Calculated properties

Ag2HfCl6 (space group P-31m), ion: Ag, by: vacancy by the learned potential PET-MAD (on structures that it relaxed and DFT didn't) → migration barrier for Ag by vacancies, by a learned potential 0.13 eV, migration barrier for Ag by vacancies in all three directions, by a learned potential 0.37 eV
RhOF (space group P21/c) by r2SCAN → density 6.87 g/cm³, energy above competing phases 24 meV/atom, cohesive energy 4.33 eV/atom